DFT results

## diamond cubic silicon (Fd3̄m), silicon self-interstitial, tetrahedral T_d center with net charge +2
RPBE at r²SCAN's lattice results
mean distance from Si to 4 Si neighbours (for the defect's Si, 64-site cell, one k-point): 2.467 Å

## zinc-blende SiGe (F-43m), interstitial Si, an ordered alloy, charge +2, Td symmetry
PBEsol at r²SCAN's lattice results
remark: further local modes may be missing
mean distance from Si to 4 Si neighbours (for the defect's Si, 64-site cell, one k-point): 2.487 Å